We ran PBEsol on Ga2Al3P4As [Imm2] (biaxial ε∥ = +2.4%, (010) plane) (remark: doubtful) and found that its direction-averaged optical dielectric constant is 9.662 and its mean long-wavelength refractive index is 3.108.
We ran r2SCAN+D3(BJ)-ATM on Sn2GeS3Se3 [P3m1] (remark: doubtful) and found that its direction-averaged optical dielectric constant is 8.426 and its mean long-wavelength refractive index is 2.903.
We ran PBEsol on CsRbTe [F-43m] and found that its direction-averaged optical dielectric constant is 3.588, its mean long-wavelength refractive index is 1.894 and its refractive index difference ne − no is 0.000.
When CaMg2S3 [Immm] is calculated with r2SCAN, the direction-averaged optical dielectric constant is 4.859 and the mean long-wavelength refractive index is 2.204.
When Ga4BAs5 [I-4] is calculated with PBEsol (remark: doubtful), the direction-averaged optical dielectric constant is 13.60, the mean phonon thermal conductivity κph at a temperature of 300 K is 23.15 W/mK, the κL perpendicular to c at room temperature is 22.94 W/mK, the c-axis lattice thermal conductivity at room temperature is 23.57 W/mK, the isotopically pure lattice thermal conductivity κ_pure at room temperature, averaged over x, y and z is 23.52 W/mK and the mean long-wavelength refractive index is 3.688.
We ran PBEsol on Cs2LiOCl [P4/mmm] and found that its direction-averaged optical dielectric constant is 3.204, its mean long-wavelength refractive index is 1.790 and its refractive index difference ne − no is -0.107.
We ran PBEsol on PbHfO3 [Cm] and found that its direction-averaged optical dielectric constant is 6.072 and its mean long-wavelength refractive index is 2.464.
We ran PBEsol on GaAlSe3 [Cc] (remark: doubtful) and found that its direction-averaged optical dielectric constant is 7.192 and its mean long-wavelength refractive index is 2.682.
We ran r2SCAN on CsRb2KS2 [P-4m2] and found that its direction-averaged optical dielectric constant is 3.055, its mean long-wavelength refractive index is 1.748 and its refractive index difference ne − no is 0.003.
We ran PBEsol on CsAu2PSe4 [I222] (at 1.5 GPa) (remark: doubtful) and found that its direction-averaged optical dielectric constant is 7.753 and its mean long-wavelength refractive index is 2.784.
We ran r2SCAN on RbCdIrBr4Cl2 [C2] (biaxial ε∥ = +3.6%, (100) plane) and found that its direction-averaged optical dielectric constant is 3.213 and its mean long-wavelength refractive index is 1.792.
We ran r2SCAN on Sr2OI2 [Ibam] and found that its direction-averaged optical dielectric constant is 3.652 and its mean long-wavelength refractive index is 1.911.
We ran LDA on AgPbIrH6 [P3m1] and found that its direction-averaged optical dielectric constant is 7.717, its mean long-wavelength refractive index is 2.778 and its refractive index difference ne − no is -0.402.
When Zn2ZrTiN4 [P2/m] is calculated with PBEsol (remark: doubtful), the direction-averaged optical dielectric constant is 12.05 and the mean long-wavelength refractive index is 3.471.
When cubic double perovskite Sr2AlNbO6 (biaxial ε∥ = -1%, (110) plane) is calculated with r2SCAN, the direction-averaged optical dielectric constant is 4.239 and the mean long-wavelength refractive index is 2.059.
We ran PBEsol on K2TiCl2I4 [C2/m] (remark: doubtful) and found that its direction-averaged optical dielectric constant is 5.582 and its mean long-wavelength refractive index is 2.363.